Ta3TiSi8 in C222, -2.4% uniaxial strain parallel to [010] by LDA => density of states within about 0.4 eV of the Fermi level 0.298 states/eV per atom
W2TiIrO8 in Cmm2 by PBEsol => density of states within about 0.4 eV of the Fermi level 0.355 states/eV per atom
Nb3Mn8Al in P3m1, -3% (0001) biaxial strain by PBE => density of states within about 0.4 eV of the Fermi level 1.197 states/eV per atom, mean in-plane stress, positive in tension -11.09 GPa
Ta5Ge3 in I4/mcm by revPBE => density of states within about 0.4 eV of the Fermi level 0.377 states/eV per atom